{"formula": "Li₈GdAg", "sg": "No. 12", "xc": "r2SCAN", "maximum local magnetic moment [μB]": 7.46, "saturation magnetic polarisation J_s [T]": 0.00, "magnitude of the spin polarization at the Fermi level [%]": 0.0, "energy advantage of parallel spin alignment over the best alternative arrangement [meV per magnetic atom]": -21}
{"formula": "CaTc₂Si₂", "sg": "No. 139", "xc": "r2SCAN", "maximum local magnetic moment [μB]": 0.74, "saturation magnetic polarisation J_s [T]": 0.00, "magnitude of the spin polarization at the Fermi level [%]": 0.0, "energy advantage of parallel spin alignment over the best alternative arrangement [meV per magnetic atom]": -7}
{"formula": "K₃MnS₄", "sg": "No. 174", "xc": "r2SCAN+rVV10", "maximum local magnetic moment [μB]": 2.96, "saturation magnetic polarisation J_s [T]": 0.00, "energy advantage of parallel spin alignment over the best alternative arrangement [meV per magnetic atom]": -60}
{"formula": "RuTcCl6", "sg": "P-31m", "xc": "r2SCAN+rVV10", "maximum local magnetic moment [μB]": 1.78, "saturation magnetic polarisation J_s [T]": 0.00, "energy advantage of parallel spin alignment over the best alternative arrangement [meV per magnetic atom]": -120.6}